First-principles data

formula & system & functional & remark & energy of the solute at its most stable segregation site minus that on a substitutional site in bulk MoSi$_2$ [eV] \\
\hline
Ti substituting for Si at the (211) twin boundary in C11b MoSi2 & one solute atom per 0.85 nm² & PBEsol & not checked against measurements & -2.13 \\
Mn at a Mo site of the coincidence interface joining the (110) face of tetragonal MoSi$_2$ to the (0001) face of β-Si$_3$N$_4$ & 0.53 nm² of interface per solute atom, surface cell ratio 3:1, relative rotation 29.9°, residual Si$_3$N$_4$ strain 3.1% / 2.8% & PBEsol & not checked against measurements; an idealized interface, with no sites tried inside the Si3N4 & -1.87 \\
boron substituted on an Si site at the coincidence interface of tetragonal MoSi$_2$(110) with N-terminated wurtzite-structure AlN(000$\bar{1}$) & 0.71 nm² of interface per solute atom, surface cell ratio 4:9, relative rotation 0.1°, residual AlN strain -2.8% / -3.1% & RPBE & not checked against measurements; an idealized interface, with no sites tried inside the AlN & -0.68 \\